Computed values

When Ag3 Al1 (I4/mmm, no. 139) is calculated with DFT (r2SCAN), the spectral position of the reflectivity minimum is 440 nm and the reflectivity at the dip wavelength is 59 %.
We ran r2SCAN+U+rVV10 on Cl6 Cs2 Cu2 Tl1 (C2/m, no. 12) and found that its spectral position of the reflectivity minimum is 550 nm and its reflectivity at the dip wavelength is 5 %.
We ran r2SCAN+rVV10 on Ba1 Bi1 Pd2 (Pmmn, no. 59) and found that its spectral position of the reflectivity minimum is 410 nm and its reflectivity at the dip wavelength is 31 %.
When Ca2 Ge4 Ir1 Zn3 (P-4m2, no. 115) is calculated with DFT (r2SCAN), the spectral position of the reflectivity minimum is 530 nm and the reflectivity at the dip wavelength is 48 %.
We ran DFT (r2SCAN) on Al1 Ir2 Nb1 Sr1 (I-4m2, no. 119) and found that its spectral position of the reflectivity minimum is 720 nm and its reflectivity at the dip wavelength is 42 %.
When Y3BBi (Pm-3m) is calculated with r2SCAN+rVV10, the spectral position of the reflectivity minimum is 480 nm and the reflectivity at the dip wavelength is 37 %.
When rock-salt SnAs (Fm-3m) is calculated with DFT (r2SCAN), the spectral position of the reflectivity minimum is 500 nm and the reflectivity at the dip wavelength is 74 %.
When In1 La3 Mg3 Pd2 (P-62m, no. 189) is calculated with DFT (r2SCAN), the spectral position of the reflectivity minimum is 400 nm and the reflectivity at the dip wavelength is 46 %.
When Bi2 F1 La2 O1 S4 (P-4m2, no. 115) is calculated with DFT (r2SCAN), the spectral position of the reflectivity minimum is 660 nm and the reflectivity at the dip wavelength is 17 %.
We ran DFT (r2SCAN) on Ru5 Sc4 Ta1 (P4/mmm, no. 123) and found that its spectral position of the reflectivity minimum is 510 nm and its reflectivity at the dip wavelength is 44 %.
When C1 Ir2 Sr3 (C2/c, no. 15) is calculated with DFT (r2SCAN), the spectral position of the reflectivity minimum is 490 nm and the reflectivity at the dip wavelength is 37 %.
When Al2 La1 Rh2 (P4/nmm, no. 129) is calculated with DFT (r2SCAN), the spectral position of the reflectivity minimum is 630 nm and the reflectivity at the dip wavelength is 52 %.